DFT results

Task: estimate the PBE result for 2H delafossite copper(I) gallium oxide.
Answer: heat of formation -1.32 eV/atom

Task: estimate the PBEsol result for TaNbC2 [P-6m2, No. 187] (remark: doubtful: it includes the strain energy of another functional's geometry).
Answer: heat of formation -0.48 eV/atom

Q: What does AM05 give for HfSnH4 [R-3m] (remark: doubtful: it includes the strain energy of another functional's geometry)?
A: The heat of formation is 0.05 eV/atom.

Task: estimate the PBE result for SrCd2As2 [P-3m1, No. 164].
Answer: heat of formation -0.63 eV/atom

Task: estimate the LDA result for a 2D sheet of zirconium(IV) sulfide.
Answer: heat of formation -1.63 eV/atom

Q: What does PET-MAD-S 1.6 (machine-learned potential) give for Ge4S2TeSe [Pm, No. 6] (superlattice, 1/1 stacking) (remark: doubtful: it relaxed to a cell whose proportions differ from the given one's by over 8%)?
A: The heat of formation is -0.13 eV/atom.

Task: estimate the PET-MAD-S 1.6 (machine-learned potential) result for Mo6IrPt [P-4m2, No. 115] (superlattice, 2/2 stacking).
Answer: heat of formation -0.09 eV/atom

Q: What does PBE give for Co2AgPd [P-6m2, No. 187] (superlattice, 3/3 stacking)?
A: The heat of formation is 0.27 eV/atom.

Q: What does LDA give for TiMoSiGe [P-6m2, No. 187] (superlattice, 2/2 stacking) (remark: doubtful: it includes the strain energy of another functional's geometry)?
A: The heat of formation is -0.35 eV/atom.

Task: estimate the LDA result for TiPtSi [F-43m, No. 216].
Answer: heat of formation -1.00 eV/atom

Q: What does r2SCAN give for PbGeC2 [P63mc, No. 186] (remark: doubtful: it includes the strain energy of another functional's geometry)?
A: The heat of formation is 0.99 eV/atom.

Q: What does vdW-DF-cx give for titanic chloride [P2/c, No. 13] (remark: doubtful: it includes the strain energy of another functional's geometry)?
A: The heat of formation is -1.72 eV/atom.

Task: estimate the r2SCAN result for InGaS2 [Pmn21, No. 31] (remark: doubtful: it includes the strain energy of another functional's geometry).
Answer: heat of formation -0.68 eV/atom

Task: estimate the PBE+D3(BJ) result for Hg2Zn2TeSSe2 [R3m, No. 160] (superlattice, 1/1 stacking).
Answer: heat of formation -0.35 eV/atom

Q: What does PBEsol give for Ni4GeSi3 [Pm]?
A: The heat of formation is -0.51 eV/atom.

Task: estimate the MACE-MPA-0 (machine-learned potential) result for In2NAs [P-4m2, No. 115].
Answer: heat of formation 0.06 eV/atom

Task: estimate the PBEsol result for Cd2MgZnO4 [P-4m2, No. 115] (superlattice, 2/2 stacking).
Answer: heat of formation -1.51 eV/atom

Task: estimate the MACE-MPA-0 (machine-learned potential) result for Fe2PdPtNi4 [Pm, No. 6] (superlattice, 2/2 stacking).
Answer: heat of formation -0.10 eV/atom

Task: estimate the PET-OMat-S (machine-learned potential) result for MoWSi2C4 [P3m1, No. 156] (superlattice, 2/2 stacking).
Answer: heat of formation 0.27 eV/atom

Q: What does r2SCAN give for CsRbAu2Te2 [Pmm2, No. 25] (superlattice, 1/1 stacking) (remark: doubtful: it includes the strain energy of another functional's geometry)?
A: The heat of formation is -0.81 eV/atom.

Q: What does MACE-MPA-0+D3(BJ) (machine-learned potential) give for NaLiTaNbO6 [R3, No. 146] (superlattice, 2/2 stacking)?
A: The heat of formation is -2.75 eV/atom.

Q: What does PET-MAD-S 1.6 (machine-learned potential) give for Ag2AlGaTe4 [P3m1] (2 + 2 superlattice)?
A: The heat of formation is -0.29 eV/atom.

Q: What does PET-OMat-S (machine-learned potential) give for CsTaSe3 [P63mc]?
A: The heat of formation is -1.00 eV/atom.

Q: What does LDA give for Ti4Si2PbGe [Pmmm, No. 47] (superlattice, 2/2 stacking) (remark: doubtful: the cells may differ in a second way, such as a distortion that only some of them made, so their differences needn't come from the stated change)?
A: The heat of formation is -0.35 eV/atom.

Task: estimate the PBE+D3(BJ) result for TiSnS2TeSe [P3m1, No. 156] (superlattice, 2/2 stacking).
Answer: heat of formation -0.73 eV/atom

Q: What does PBE give for CaSrSi [Pnma, No. 62]?
A: The heat of formation is -0.36 eV/atom.

Q: What does PBE+D3(BJ) give for Hf2S2TeSe [P3m1, No. 156] (superlattice, 2/2 stacking)?
A: The heat of formation is -1.38 eV/atom.

Task: estimate the PBEsol result for Ag2In5Sn [P4mm, No. 99].
Answer: heat of formation 0.00 eV/atom

Q: What does LDA give for In2NaLiO2 [P4/mmm, No. 123] (superlattice, 1/1 stacking) (remark: doubtful: it includes the strain energy of another functional's geometry)?
A: The heat of formation is -1.14 eV/atom.

Task: estimate the PBEsol result for Ga2Al2AsP2Sb [Pm].
Answer: heat of formation -0.30 eV/atom

Task: estimate the revPBE+D3(BJ) result for SrNaInHg [P4/nmm, No. 129] (superlattice, 1/1 stacking) (remark: doubtful: it includes the strain energy of another functional's geometry).
Answer: heat of formation -0.33 eV/atom

Task: estimate the optB88-vdW result for WSeTe [P-6m2, No. 187] (remark: doubtful: it includes the strain energy of another functional's geometry).
Answer: heat of formation -0.15 eV/atom